Computed values

Formula	Symmetry	System	Theory	Remark	Result	experimental value
ZnO	-	substitutional Au impurity at the Zn site (Au_Zn), net spin moment: 1 μB for charge 0, 0 μB for charge -1	HISS	this method missed its lab check	acceptor ionization energy (0/-1) 2.04 eV; (0/-1) charge transition level below the CBM 1.42 eV	ZnO (P63mc): defect level above the valence band = 450 meV (for Au, acceptor, approximate)
gas-phase insertion reaction of SiCl₂ with W(CH₃)₆ giving W(SiCl₂CH₃)(CH₃)₅	-	-	transition-state theory with Eckart tunneling on PW6B95-D3(BJ)//ωB97X-D3(BJ) (ωB97X-V for some structures)	the same calculation in ωB97M-V missed its lab check on rates; overstated, as the saddle lies below the reactants; may be far slower at low pressure	log₁₀ of the second-order rate constant (cm³ molecule⁻¹ s⁻¹) in the infinite-pressure limit at 100 °C -13.6; log₁₀ of the second-order rate constant (cm³ molecule⁻¹ s⁻¹) in the infinite-pressure limit at 200 °C -13.9; log₁₀ of the second-order rate constant (cm³ molecule⁻¹ s⁻¹) in the infinite-pressure limit at 300 °C -14.2; log₁₀ of the second-order rate constant (cm³ molecule⁻¹ s⁻¹) in the infinite-pressure limit at 400 °C -14.3	-
GaInZnO₄	R3m	substitutional Ce impurity at the Ga site (Ce_Ga), modeled as ordered, net charge +1 per defect, ignoring phonon scattering by free carriers, mean over all directions	HSE06 (partly with r2SCAN force constants) + T-matrix and Boltzmann transport	the same calculation in r2SCAN missed its lab check on dopants that give free carriers; the defect's scattering is probably a little low; the real, disordered material conducts heat much less well	critical defect concentration for a 10% drop in κ_L at room temperature 3.4e+19 cm^-3; critical defect concentration for a 50% drop in κ_L at room temperature 8.5e+20 cm^-3	-
Ge	P63/mmc	hexagonal-diamond structure, in tension along [0001], other stresses relaxed	r2SCAN	this method missed its lab check	ideal tensile strength (first maximum of the true stress) 14.6 GPa; ideal strength to Young's modulus ratio 0.085	-
Si(100)-(2×1) with Cl-saturated dimers (1 Cl on each dimer Si)	-	one impact of a neutral 25 eV Ne atom, incident at 0° to the surface normal, trajectory 1.91 Å and 0.14 Å from two Si atoms at 1.2 Å and 2.5 Å below the top respectively, 0 K slab, depth zero at the host's highest atom and increasing inward	r2SCAN molecular dynamics	one trajectory, not a mean	projectile KE after 0.8 fs 25.01 eV; projectile KE after 5 fs 24.94 eV; projectile KE after 9.3 fs 24.76 eV; projectile KE after 13.5 fs 24.65 eV; projectile KE after 17.7 fs 24.75 eV; projectile KE after 21.9 fs 24.66 eV	-
bare monoclinic ZrO2(-111)	-	intact adsorbed SiF4, coverage 0.75 per nm²	r2SCAN on r2SCAN+rVV10 geometries	at best metastable, as a reacted form is lower	E_vac(with adsorbate) − E_vac(without adsorbate) 0.68 eV	-
In₂SSe₂ quintuple layer of α-In₂Se₃ type (Se-In-S-In-Se from the top)	-	in a form that is polar, but stacked as AbBaC, on the polar form's lattice	LDA	not checked against measurements	relative energy with respect to the polar structure 11.72 meV per 5-atom cell	-
near-surface B diffusion into the Si-terminated NiSi₂(111) slab	-	2.0 B atoms/nm², from the lowest-energy site within 2.58 Å below the surface to the lowest-energy site at a depth of 2.58–5.16 Å	rev-vdW-DF2	not checked against measurements; a host atom moved far off its site; metastable, as a structure with a displaced host atom lies lower; a lower minimum on the outer side makes the barrier from there higher; the saddle leads to a state with a displaced host atom	energy barrier for the entire pathway, neglecting zero-point vibrational energy 0.90 eV; shift in activation energy due to zero-point vibrations -0.03 eV; pre-exponential factor at 300 °C 7.9e+12 s⁻¹	-
SiC	F4̄3m	compression ∥ [100], all other σ_ij = 0	r2SCAN	-	dilatation ΔV/V_0 at an applied compressive strain of 24% -10.7 %; dilatation ΔV/V_0 at an applied compressive strain of 26% -11.5 %; dilatation ΔV/V_0 at an applied compressive strain of 28% -12.4 %; dilatation ΔV/V_0 at an applied compressive strain of 30% -13.4 %	-
otherwise bare β2(2×4)-reconstructed GaAs(001) surface	-	reaction AsH3(g) + Cl* → AsH2* + HCl(g) (exchange with a surface group; the molecule's H atom bonds to the surface group's Cl atom, and the rest of the molecule stays on the surface) at a surface Ga atom at the trench's edge, neighbouring As site occupied by H, cell area 2.55 nm²	RPBE//r2SCAN+rVV10	not checked against measurements	transition-state energy relative to the adsorbed state 1.52 eV; transition state energy with respect to the isolated reactants 1.45 eV; E_b,rev referenced to the adsorbed products 0.79 eV	-
phosphorus interfacial diffusion at the coincidence-lattice interface of Rh(111) against Al-terminated Al₂O₃(0001) in its α phase	-	commensurate 3:1 interface supercell, rotated 30°, Al₂O₃ strained -2.2%/-2.2%	r2SCAN	this method missed its lab check; an idealized interface; the cell's two interfaces act on each other across the thin layer	Q = E_f + E_m along [1̄01] (E_f = 0 if no defect must form) 1.47 eV; Q = E_f + E_m along [12̄1] (E_f = 0 if no defect must form) 1.47 eV; activation energy in the easiest direction minus the bulk value -0.60 eV; activation energy in the easiest direction minus the bulk value, plus the segregation energy -1.46 eV	-
a-In-Ga-O (cation ratio In:Ga = 1:1)	-	In atom (bonded to 6 O; 2.80 Å from the defect) at two interstitial H from a split H2 (charge 0; as one H on metal and a hydroxyl; the metals nearest to either H are In at 1.8 Å, Ga at 2.3 Å, In at 2.7 Å, In at 2.7 Å and In at 2.8 Å)	r2SCAN	not checked against measurements; a learned potential made the glass; with the core hole its sign may differ	In 1s binding energy shift in the initial-state approximation, relative to the In mean in the pristine film 0.12 eV; ΔE_B(In 1s, initial state) with respect to the same site in the defect-free cell 0.36 eV	-
BiSbTe₃	P2/m	substitutional Co impurity at the Sb site (Co_Sb), ordered alloy	r2SCAN+rVV10 with HSE06 band edges	this method missed its lab check	max. stable charge state q 0.00 e	-
a-Ga-Zn-O (cation ratio Ga:Zn = 5:1)	-	O atom (bonded to 2 Ga and 1 Zn at 1.84 to 2.07 Å), pristine structure from quench run 7	r2SCAN	such values missed their lab check; a learned potential made the glass	C_Q(¹⁷O) -5.11 MHz; η (EFG) 0.87	-
a-Ga-Zn-O (cation ratio Ga:Zn = 1:2)	-	O atom (neighbours Ga at 1.87 Å (which has 4 O), Zn at 1.97 Å (4 O), Zn at 2.00 Å (4 O), Zn at 2.17 Å (4 O)), non-defective cell, melt-quench realization 1, spectrum broadened by 1 eV, photon energies calibrated using the experimental ZnO peak	r2SCAN with a full core hole	not checked against measurements; a learned potential made the glass	peak absorption cross section at the oxygen K edge (1st peak out of 3) 1.36 Mb; O K-edge XAS peak cross-section (peak 2 of 3) 0.67 Mb; O K-edge XAS peak height (absolute cross section, 3rd of 3 peaks) 0.51 Mb	-
wurtzite GaN	P63mc	Mn on Ga's site next to a vacancy of N, in its lowest form at each charge	HSE06	not checked against measurements	(+1/0) charge transition level above the VBM 0.85 eV; shift per unit pressure of the (+1/0) defect level measured from the valence band edge, E_T − E_V 3 meV/GPa; pressure coefficient of the depth of the (+1/0) charge transition level below the conduction band edge 35 meV/GPa	-